SiH₃ on clean Mo(110) (not dissociated, surface concentration 0.89E14 cm-2) was studied in rev-vdW-DF2 (remark: the same calculation in r2SCAN+rVV10 missed its lab check; at best metastable, as a reacted form is lower in r2SCAN+rVV10), where its adsorption energy (negative if bound) equals -3.79 eV.
Within optB88-vdW//rev-vdW-DF2, CH3CH2I adsorbed on Ir(111) (remark: the same calculation in rev-vdW-DF2 missed its lab check) is found to have an adsorption energy (negative if bound) of -1.13 eV and a formation energy (against CH4(g), HI(g) and H2(g)) of 0.07 eV.
Within RPBE-D3//r2SCAN+rVV10, Si(OEt)4 adsorbed on bare amorphous InGaZnO4 (not dissociated, surface concentration 0.86E14 cm-2) (remark: not checked against measurements; one small patch, and a learned potential made the glass; at best metastable, as a reacted form is lower in r2SCAN+rVV10) is found to have an adsorption energy (negative if bound) of -1.83 eV.
Within HSE06-D3//r2SCAN+rVV10, N₂ on fluorinated β-Ga₂O₃(010) (2.9 terminal F and 8.7 bridging F per nm²) (not dissociated, surface concentration 0.73E14 cm-2) (remark: not checked against measurements; the surface is metastable, as it has a lower form) is found to have an adsorption energy (negative if bound) of -0.34 eV.
Within r2SCAN+rVV10, SiH₂I₂/h-BN (freestanding monolayer) (not dissociated, surface concentration 0.74E14 cm-2) (remark: not checked against measurements) is found to have an adsorption energy (negative if bound) of -0.39 eV.
Within rev-vdW-DF2//r2SCAN+rVV10, NiCp2 adsorbed on α-cristobalite SiO2(101) with 4.9 single silanols per nm² (not dissociated, surface concentration 0.61E14 cm-2) (remark: the same calculation in r2SCAN+rVV10 missed its lab check) is found to have an adsorption energy (negative if bound) of -0.56 eV.
the CH(CH₂CH₃)CH₂CH₂CH₂CH₂ ring adsorbed on Ru(10-15) was studied in RPBE//rev-vdW-DF2 (remark: the same calculation in rev-vdW-DF2 missed its lab check), where its adsorption energy (negative if bound) equals 0.29 eV and its formation energy (against CH4(g) and H2(g)) equals 5.96 eV.
Within r2SCAN+rVV10, AsH2(tBu) adsorbed on bare Cu(111) (not dissociated, surface concentration 1.14E14 cm-2) (remark: this method missed its lab check) is found to have an adsorption energy (negative if bound) of -1.24 eV.